Computed values

Calculations on Am₂CuRbS₄ (space group Cmcm) with DFT-r2SCAN yield a DOS at EF with SOC of 0.81 per eV per atom.

With r²SCAN+rVV10, we obtain for CaMgSb (space group I4/mmm) a DOS at EF with SOC of 0.21 per eV per atom.

Calculations on Y3In3HfTe8 (space group R-3m) with r²SCAN+rVV10 yield a DOS at EF with SOC of 0.06 per eV per atom.

Calculations on CuPSbSr₂ (space group Cmc2₁) with r²SCAN+rVV10 yield a DOS at EF with SOC of 0.36 per eV per atom.

Calculations on BiSn4Te5 (space group I4/m) with r²SCAN+rVV10 yield a DOS at EF with SOC of 0.27 per eV per atom.

Calculations on PbPu₃Rb₃Se₈ (space group R3̄m) with r²SCAN+rVV10 yield a DOS at EF with SOC of 0.85 per eV per atom.

Calculations on S₂SnTi (space group P3m1) with r²SCAN+rVV10 yield a DOS at EF with SOC of 0.59 per eV per atom.

Calculations on Rh₂SbSc (space group Fm3̄m) with DFT-r2SCAN yield a DOS at EF with SOC of 0.92 per eV per atom.